Computed values

HfTaS2Te2 in P2/m, 2D slab, layer count 2 by PBE+D3(BJ) => work function Φ 4.65 eV
Y3SeS2 in Immm by PET-MAD-S 1.6 (machine-learned potential) => formation energy from the elements -2.21 eV per atom